hydrolysis of the Si–H bond of SiH(OH)2-H in water, pure water, 3 explicit water molecules added, via the associative pathway by LC-ωPBE-D3(BJ)/SMD//B3LYP-D4 (remark: this method missed its lab check) => maximum Gibbs energy rise from the reactants or any minimum to a later transition state at 25 °C 103.3 kJ/mol, log10(k_Eyring/s⁻¹) per bond at 25 °C in pure water -5.3
aqueous reaction of the HF2⁻ ion with TiF3-NH2 (a model cluster for the oxidised surface of titanium nitride) that breaks the Ti–N bond, 3 additional explicit water molecules, 1 M etchant, pathway in which the metal first binds the incoming group by ωB97M-V/SMD//B3LYP-D4 (remark: this method missed its lab check; another path, with a much lower barrier, may be taken instead; the metal has fewer neighbors than in many solids, so may react far more easily than its film; the metal may hold too few waters; ωB97M-V's barriers on metals are below measured ones) => maximum Gibbs energy rise from the reactants or any minimum to a later transition state at 25 °C 45.5 kJ/mol, log10 k (Eyring, per bond, k in s⁻¹, 25 °C, 1 M etchant) 4.8